First-principles data

LiMgAlF6 in P321, gap: HSE06, wavelength: 589, thickness: 500 by an independent-particle absorption spectrum (r2SCAN, shifted to HSE06's gap) => calculated optical absorption edge minus bandgap 0.09 eV, n at 589 nm 1.38, optical birefringence at 589 nm 0.006
Nd₂PdO₄ in Cmce, gap: HSE06, wavelength: 589, thickness: 500 by an independent-particle absorption spectrum (r2SCAN, shifted to HSE06's gap) (remark: 4f levels left out) => calculated optical absorption edge minus bandgap 0.81 eV, n at 589 nm 2.88, optical birefringence at 589 nm 1.074
Cs₄MnF₆ in R-3c, gap: HSE06, wavelength: 589, thickness: 500 by an independent-particle absorption spectrum (r2SCAN+U, shifted to HSE06's gap) => calculated optical absorption edge minus bandgap 0.87 eV, n at 589 nm 1.54, optical birefringence at 589 nm 0.000
Zn₁₆Ga₈PO₁₆N₇ in Pm, gap: own, wavelength: 589, thickness: 500 by DFT-r2SCAN => calculated optical absorption edge minus bandgap 0.10 eV, calculated Kane parameter Ep for the transition across the lowest direct bandgap 0.57 eV, n at 589 nm 2.21, optical birefringence at 589 nm 0.046
Ag₂ZnSiTe₄ in I-4, gap: HSE06, wavelength: 589, thickness: 500 by an independent-particle absorption spectrum (r2SCAN, shifted to HSE06's gap) => calculated optical absorption edge minus bandgap 0.16 eV, n at 589 nm 3.58, optical birefringence at 589 nm 0.027
MgSb₂O₆ in P4₂/mnm, gap: G0W0, wavelength: 589, thickness: 500 by an independent-particle absorption spectrum (r2SCAN, shifted to G0W0's gap) => calculated optical absorption edge minus bandgap 0.76 eV, n at 589 nm 1.88, optical birefringence at 589 nm 0.079 [lab value: refractive index 1.885 (bystromite, at 589 nm)]
Ba2CdTe3 in Pnma, gap: HSE06, wavelength: 589, thickness: 500 by an independent-particle absorption spectrum (r2SCAN+rVV10, shifted to HSE06's gap) => calculated optical absorption edge minus bandgap 0.21 eV, n at 589 nm 2.83, optical birefringence at 589 nm 0.009
BaSiP2 in C2/c, gap: HSE06, wavelength: 589, thickness: 500 by an independent-particle absorption spectrum (r2SCAN, shifted to HSE06's gap) => calculated optical absorption edge minus bandgap 0.76 eV, n at 589 nm 3.19, optical birefringence at 589 nm 0.035